- Ca₂Mg₂AsTe₂Cl in Imm2: DFT (r2SCAN) volume per atom 27.3 Å^3/atom
- V₂Pd in Fd-3m: DFT (r2SCAN) density of states within about 0.2 eV of the Fermi energy 1.042 states/eV per atom, isotropically averaged Drude plasma energy 4.222 eV, mean ρ_0 × λ over crystal directions 8.702 10⁻¹⁶ Ω m², relative total energy (P4/nmm phase taken as zero) 130.2 meV/atom
- CuHg₂AlTeS₃ in P1: hybrid DFT (HSE06) volume per atom 24.1 Å^3/atom
- In₄Pb₃GeTe₄ in Cm: DFT-LDA (remark: doubtful: it includes the strain energy of another functional's geometry) enthalpy of mixing ΔH_mix from the R-3m end members InGeTe and InPbTe 2.641 meV/atom
- Sr₂TeF₂ in I4/mmm: N12-SX theoretical E_g (direct) 3.354 eV
- Cs2NaInH6 in Fm-3m, at 3 GPa: PBEsol+D3(BJ)-ATM lowest optical phonon frequency at Γ (imaginary shown as negative) 91.74 cm^-1, mean clamped-ion dielectric constant 4.466, orientationally averaged refractive index in the long-wavelength limit 2.113, refractive index difference n_e − n_o 0.000
- SrAg2S2 in I4/mmm: DFT (r2SCAN) heat of formation -0.96 eV/atom
- NaBaSb in P4/nmm: DFT (PBEsol) (remark: without LO-TO splitting) highest-frequency Γ mode without LO–TO splitting 178 cm^-1
- In2Pb in C2/m: DFT (PBEsol) volume per atom 27.2 Å^3/atom
- ReSSe in P3m1: optB86b-vdW density of states within about 0.4 eV of the Fermi energy 0.897 states/eV per atom
- HgCN2 in P21/c, +3% biaxial strain in the (010) plane, other dimensions held: r²SCAN+rVV10 strain energy per atom 7.653 meV/atom, half-trace of the in-plane stress tensor (compression negative) 2.458 GPa
- VNi₅ in Cmmm: PBEsol+DMFT largest screened d-shell local moment in the paramagnetic phase 0.202 μ_B, largest equal-time local magnetic moment of any d shell 1.887 μ_B, ratio of the quasiparticle effective mass to the band mass 1.524
- CaLaLuZn in I4/mmm: hybrid DFT (HSE06) density of states within about 0.2 eV of the Fermi energy 0.587 states/eV per atom
- SrMgZnGa2 in I-4m2, +1.5% biaxial strain in the (110) plane: vdW-DF-cx density of states within about 0.2 eV of the Fermi energy 0.440 states/eV per atom, strain energy per atom 3.195 meV/atom, half-trace of the in-plane stress tensor (compression negative) 1.482 GPa
- CdHgZn₂S₄ in R3m, -1.5% uniaxial deformation along [11-20]: DFT (PBEsol) lowest optical phonon frequency at Γ (imaginary shown as negative) 26.24 cm^-1
- TiSiC₂ in Pmc2₁: SevenNet-0 (machine-learned potential) lowest optical phonon frequency at Γ (imaginary shown as negative) 124.1 cm^-1
- BeZnSe₂ in Cm: DD-RSH-CAM theoretical E_g 4.08 eV
- KNaSe₆At₂ in R3: hybrid DFT (HSE06) theoretical E_g (direct) 1.863 eV
- Ge₇S₅SeTe in R3m: hybrid DFT (HSE06) theoretical E_g 0.42 eV
- SnGe₅C₂ in R3m, +1.5% (0001) biaxial strain: TM theoretical E_g 0.00 eV
- CaBi₂TiO₆ in R3, under 6 GPa pressure: DFT (r2SCAN) volume per atom 13.2 Å^3/atom
- Zn₂AgGa in P4/mmm: SCAN+rVV10 heat of formation 0.05 eV/atom
- Zr₈Si₃Ge in P422: DFT (r2SCAN) lattice constant a 6.645 angstrom, unit cell dimension c 5.317 angstrom, density 6.272 g cm⁻³, avg. NN distance r_NN 2.768 angstrom
- AgAl3 in Pmmm: PET-OMAD-S (machine-learned potential) volume per atom 16.3 Å^3/atom
- ZnInAsSe in R3m: MACE-MPA-0 (machine-learned potential) polycrystalline shear modulus in the Voigt-Reuss-Hill approximation 21.42 GPa, aggregate Young's modulus Y (VRH) 56.74 GPa, elastic stiffness coefficient c11 87.48 GPa, elastic stiffness coefficient c12 39.11 GPa, elastic stiffness coefficient c13 31.76 GPa, elastic stiffness coefficient c33 104.8 GPa
- CaPd₂Au₄ in I4/mmm: WC density of states within about 0.2 eV of the Fermi energy 0.370 states/eV per atom
- HgCd₅S₃Se₃ in P3m1: DFT-LDA volume per atom 25.5 Å^3/atom
- ZnPb4Se2Te3 in I-4m2: DFT (PBEsol) (remark: doubtful: the gap is so narrow that the bands may be inverted) harmonic mean of the directional hole effective masses 0.524 m_0
- BaIrGe in P4/nmm, -1.5% biaxial strain in the (001) plane: DFT (PBEsol) volume per atom 27.3 Å^3/atom
- LaPdPb₂Si in I4mm, constrained to the LaPdGe₂Si lattice: rev-vdW-DF2 density of states within about 0.2 eV of the Fermi energy 0.257 states/eV per atom
- PtAg₅ in P2/m: EAM (force field) Γ-point frequency of the computational cell's topmost phonon branch 195.1 cm^-1
- LaTiPd2 in P4/mmm, on the lattice of LaScPd2: DFT-LDA (remark: doubtful) Fermi velocity averaged over the Fermi surface 2.940 10⁵ m/s